single adsorbed cobalt atom on a pseudomorphic cobalt double layer supported on Cu(100) by GGA-PBEsol (remark: the same calculation in r2SCAN+rVV10 missed its lab check on metal adatoms; the added element's arrangement is assumed) => adatom binding energy relative to the free atom (negative = bound) -5.006 eV